Simulation summary

low-density amorphous InGaZnO4 (4.75 g/cm³), O atom (bonded to 1 In and 2 Zn at 1.87 to 2.06 Å), pristine, quenched model 4 | LAK on r²SCAN geometries (remark: such values missed their lab check; a learned potential made the glass) | ¹⁷O quadrupolar coupling constant C_Q 4.74 MHz